DFT results

AgZnScS₃ (R3m, no. 160) was studied in r²SCAN, at 0 K, by one route, where its spontaneous electric polarisation (P_s) equals 5.0 μC/cm2.
LiBe2BS4 (I-42m) was studied in r²SCAN, at 0 K, by one route, where its spontaneous electric polarisation (P_s) equals 0.0 μC/cm2.
Within r²SCAN+D4, at 0 K, by one route, AgBiSeS (Cmc2₁, no. 36) is found to have a spontaneous electric polarisation (P_s) of 45.3 μC/cm2.
KH2PO4 (Fdd2) was studied in r²SCAN+rVV10, at 0 K, by one route, where its spontaneous electric polarisation (P_s) equals 6.3 μC/cm2. Experimentally, it has a spontaneous polarisation of 4.95 μC/cm² (maximum, far below Curie point).
Within r²SCAN+rVV10, at 0 K, by one route, Nb₁₀O₂₃I₄ (Cmm2, no. 35) is found to have a spontaneous electric polarisation (P_s) of 44.1 μC/cm2.
Al₃CrO₄(OH)₄ (R3m, no. 160) was studied in r²SCAN+rVV10, at 0 K, by one route, where its spontaneous electric polarisation (P_s) equals 36.8 μC/cm2.
PbHg₂Br₃Cl₃ (R3, no. 146) was studied in r²SCAN+rVV10, at 0 K, by one route, where its spontaneous electric polarisation (P_s) equals 24.7 μC/cm2.
Within r²SCAN, at 0 K, by one route, KPbF₃ (R3c, no. 161) is found to have a spontaneous electric polarisation (P_s) of 4.4 μC/cm2.
GeF₃ (P2₁/c, no. 14) was studied in r²SCAN, at 0 K, by one route, where its spontaneous electric polarisation (P_s) equals 0.0 μC/cm2.
Within r²SCAN+U, at 0 K, by one route, LiNbO3-type FeScO₃ is found to have a spontaneous electric polarisation (P_s) of 101.5 μC/cm2.
WO₃ (P6₃, no. 173) was studied in LDA, at 0 K, by one route, where its spontaneous electric polarisation (P_s) equals 62.4 μC/cm2.
Within r²SCAN+rVV10, at 0 K, by one route, MoO₃·H₂O (C2, no. 5) is found to have a spontaneous electric polarisation (P_s) of 36.0 μC/cm2.
Within r²SCAN+rVV10, at 0 K, by one route, RbNa₂Nb₃O₉ (P3c1, no. 158) is found to have a spontaneous electric polarisation (P_s) of 50.9 μC/cm2.
Li₃FeF₆ (R3, no. 146) was studied in PBE+U, at 0 K, by one route, where its spontaneous electric polarisation (P_s) equals 34.0 μC/cm2.
Within r²SCAN, at 0 K, by one route, CsNdNb2O7 (P4/mmm) is found to have a spontaneous electric polarisation (P_s) of 0.0 μC/cm2.
Rb3Ta3V2O14 (P31m) was studied in r²SCAN, at 0 K, by one route, where its spontaneous electric polarisation (P_s) equals 53.7 μC/cm2.
GeBrCl (Pc, no. 7) was studied in optB86b-vdW, at 0 K, by one route, where its spontaneous electric polarisation (P_s) equals 17.8 μC/cm2.
SnGe₂Te₃ (P3m1, no. 156) was studied in rev-vdW-DF2, at 0 K, by one route, where its spontaneous electric polarisation (P_s) equals 50.2 μC/cm2.
Within r²SCAN+rVV10, at 0 K, by one route, Mg(OH)F (Pnma, no. 62) is found to have a spontaneous electric polarisation (P_s) of 0.0 μC/cm2.
Within r²SCAN, at 0 K, by one route, Rb₂ZrTe₂Se (Cmc2₁, no. 36) is found to have a spontaneous electric polarisation (P_s) of 7.8 μC/cm2.
Within r²SCAN, at 0 K, by one route, K₂ZnI₄ (P2₁, no. 4) is found to have a spontaneous electric polarisation (P_s) of 5.3 μC/cm2.
CeZr2O6 (Pca21) was studied in r²SCAN, at 0 K, by one route, where its spontaneous electric polarisation (P_s) equals 25.3 μC/cm2.
Within r²SCAN+rVV10, at 0 K, by one route, Ag₂MnHfS₄ (Pm, no. 6) is found to have a spontaneous electric polarisation (P_s) of 16.5 μC/cm2.
GaO(OH) (R3m, no. 160) was studied in r²SCAN, at 0 K, by one route, where its spontaneous electric polarisation (P_s) equals 42.7 μC/cm2.
Na₂TaVO₆ (R3, no. 146) was studied in r²SCAN, at 0 K, by one route, where its spontaneous electric polarisation (P_s) equals 71.6 μC/cm2.
CaBrCl (Pmn2₁, no. 31) was studied in r²SCAN+rVV10, at 0 K, by one route, where its spontaneous electric polarisation (P_s) equals 18.9 μC/cm2.
Within r²SCAN+rVV10, at 0 K, by one route, PI3 (P63cm) is found to have a spontaneous electric polarisation (P_s) of 51.5 μC/cm2.
K₅NaO₂Cl₂ (Amm2, no. 38) was studied in r²SCAN+rVV10, at 0 K, by one route, where its spontaneous electric polarisation (P_s) equals 2.3 μC/cm2.
SbI₃Br₂Cl₆ (P1̄, no. 2) was studied in r²SCAN+rVV10, at 0 K, by one route, where its spontaneous electric polarisation (P_s) equals 0.0 μC/cm2.
ZrSn₂F₈ (C2, no. 5) was studied in rev-vdW-DF2, at 0 K, by one route, where its spontaneous electric polarisation (P_s) equals 28.9 μC/cm2.
Within r²SCAN+rVV10, at 0 K, by one route, Pb₂TeO₅ (C2/c, no. 15) is found to have a spontaneous electric polarisation (P_s) of 0.0 μC/cm2.